Task: estimate the HISS result for oxygen vacancy in low-density amorphous InGaZnO4 (5.53 g/cm³) (site-averaged, Fermi level at the conduction band minimum (n-type limit), ½O2 reference) (remark: a learned potential made the glass; not checked against measurements).
Answer: defect formation energy, q = +2 4.57 eV

Task: estimate the HSE06-D3(BJ)//r²SCAN+rVV10 result for the reaction SiCl2(g) → SiCl2* (addition to dangling bonds; the Si atom bridges the two sites) at an atom of a step's edge and a top atom bonded to it (bare C and bare Si) on otherwise hydrogen-terminated 4H-SiC(0001) surface with steps one bilayer high (in-plane supercell area 2.62 nm²) (remark: not checked against measurements).
Answer: ΔE_rxn from the separated reactants to the product -2.52 eV

Task: estimate the LAK on r²SCAN geometries result for a Ga atom (neighbours O at 1.83, 1.86 and 1.96 Å; H at 2.20 Å; nearest metal Ga at 3.01 Å; 1.87 Å from the defect) with the most spin in its sphere at an O vacancy holding two H (charge +1; as H2; the missing O was bonded to 3 Ga; nearest metals Ga at 1.9 Å, Ga at 2.4 Å, Ga at 2.8 Å, Ga at 3.0 Å and Ga at 3.2 Å) in a-InGaZnO (In:Ga:Zn = 1:4:1) (remark: a learned potential made the glass; this form is never the stable one in HSE06).
Answer: l = 0 component of the spin population in the atom's PAW augmentation sphere 0.181 electrons, p-electron spin moment of the atom within its PAW sphere 0.134 electrons and local d spin magnetization in the PAW sphere -0.002 electrons

Task: estimate the ωB97M-V//PBE0-D3(BJ) result for the gas-phase reaction Si(NCO)4 + H2O → Si(NCO)3(OH) + HNCO (remark: not checked against measurements; the barrier from the reactants' complex may be much higher).
Answer: Δ‡H (one step, 298 K, from separated reactants) 103.3 kJ/mol, Gibbs free energy of activation at 298 K and 1 bar (one step, relative to separated reactants) 150 kJ/mol, Gibbs free energy of activation at 500 K and 1 bar (one step, relative to separated reactants) 182 kJ/mol and Gibbs free energy of activation at 700 K and 1 bar (one step, relative to separated reactants) 213 kJ/mol

Q: What does HSE06 (partly with r²SCAN force constants) + T-matrix and Boltzmann transport give for a substitutional cerium atom in C (space group No. 227) (charge q = 0, n_def = 1×10²⁰ cm⁻³) (remark: the same calculation in r2SCAN missed its lab check; from a small supercell, whose images affect the defect strongly)?
A: The lattice thermal conductivity at 300 K with defect scattering from the mass difference only is 547 W m-1 K-1 and the lattice thermal conductivity at 300 K with defect scattering from force-constant changes only is 590 W m-1 K-1.

Q: What does ωB97M-V/SMD//B3LYP-D4 with no outer waters give for aqueous [VO2(C3H2O4)(H2O)]⁻ (distorted trigonal bipyramidal, singlet, ligand bound by 2 carboxyl O; ligand, in any protonation state: malonate)?
A: The energy of the highest occupied molecular orbital is -10.147 eV, the LUMO level (possibly a diffuse orbital) is -0.055 eV, the continuum-model energy of solvation is -291.4 kJ/mol and the electric dipole moment μ (centre-of-mass origin) is 8.82 D.

Q: What does transition-state theory on HSE06-D3(BJ)//r²SCAN+rVV10 give for H2 adsorbed on a full inhibitor layer of ethanol (bound by EtOH + OH* → C2H5O* + H2O; 3.4 per nm²) on amorphous SiO2 with 4.1 OH per nm² (1.45 nm² cell) (remark: r2SCAN+rVV10 missed its lab check on layers' densities and losses; one patch of a glass that a learned potential made; the slab has a lower form)?
A: The Arrhenius activation energy for molecular desorption (250 °C) is 0.03 eV, the 150 °C rate constant for desorption as the intact molecule, as log10(k/s⁻¹) is 11.9, the 250 °C rate constant for desorption as the intact molecule, as log10(k/s⁻¹) is 12.0, the 350 °C rate constant for desorption as the intact molecule, as log10(k/s⁻¹) is 12.0 and the 450 °C rate constant for desorption as the intact molecule, as log10(k/s⁻¹) is 12.0.

Task: estimate the r²SCAN with HSE06 band edges + a hydrogenic model with r²SCAN's band mass result for a magnesium interstitial defect in Ta3N5 (space group No. 63) (remark: a lower state may be missing).
Answer: (+2/+1) charge transition level above the VBM 2.26 eV, (+2/+1) charge transition level below the CBM 0.01 eV, (+1/0) charge transition level above the VBM 2.27 eV and (+1/0) charge transition level below the CBM 0.00 eV

Q: What does PBE0-D3(BJ)//ωB97X-D3(BJ) give for the gas-phase dissociative ionization e⁻ + GeH(OMe)3 → GeH(OMe)2⁺ + OCH3 + 2 e⁻ (remark: not checked against measurements)?
A: The 0 K thermochemical threshold energy is 10.73 eV.

Task: estimate the ωB97M-V//ωB97X-D3(BJ) result for the gas-phase dissociation B2Cl4 → BCl2BCl + Cl (parent molecule: diboron tetrachloride) (remark: not checked against measurements).
Answer: 0 K bond dissociation energy 4.74 eV

Task: estimate the r²SCAN+rVV10 result for a free-standing wurtzite (P6_3mc) ZnO(0001) slab with 2 cation layers ((2×2) cell, F⁻(ads) on the + face, H⁺(ads) on the − face, 2 of each per 36 Å²) (remark: not checked against measurements).
Answer: cation-plane spacing d(1–2), numbered inwards from the face at the positive end of the polarisation 2.598 Å

Q: What does DFT-HSE06 give for an O vacancy in a stack of monoclinic ZrO2(010) between TiN(001) electrodes with 5.5 more O per nm² (9.7 Å from the electrode's outer plane at interface 2, in the monoclinic ZrO2, at a site bonded to 4 Zr, 9.2×10¹³ per cm²) (remark: one site in one model; another charge is nearly as low)?
A: The equilibrium defect charge state at the electrode's Fermi level is 1 e, the number of electrons transferred from the defect to the electrode (Bader) is 0.38 and the shortest Zr–Zr interatomic distance across the vacancy is 3.57 Å.

Task: estimate the DFT (LDA) result for rs-MgO (16-f.u. supercell, 1 Mg replaced with Be) ((001)-oriented film under 0% biaxial strain, space group R3m, pseudocubic setting with a ≤ b) (remark: the same calculation in PBEsol on the r2SCAN+rVV10 structure missed its lab check).
Answer: ion-clamped dielectric constant in the a direction 3.13, ε∞ (E ∥ b) 3.13 and c-axis electronic dielectric constant 3.13

Task: estimate the ωB97M-V//ωB97X-D3(BJ) result for gaseous MgBr(OH) (name: bromo(hydroxo)magnesium).
Answer: weight of Br-centered 4p orbitals in the vertical-ionization hole orbital 86 %, weight of O-centered 2p orbitals in the vertical-ionization hole orbital 13 % and √⟨r²⟩ of the orbital emptied upon vertical ionization 1.8 Å

Q: What does HISS give for interstitial W in wurtzite GaN (space group P63mc) (net spin 1 μB at charge +3 and 2 μB at charge +2, in a metastable form at charge +3) (remark: the carrier changes its orbital on the way; from an extrapolated curve; such barriers missed their lab check, and real ones can be far lower)?
A: The classical barrier to hole trapping by the defect in charge state +2, from configuration-coordinate curves is 0.30 eV.

Q: What does scalar-relativistic LDA give for a two-atom system of uncharged Si and Cu in free space (vs. Ecm, classical scattering on the repulsive part of V(r), lowest state found) (remark: not checked against measurements)?
A: The σm at 100 eV is 2.82 Å², the σm at 300 eV is 1.74 Å², the σm at 1000 eV is 0.874 Å² and the σm at 3000 eV is 0.407 Å².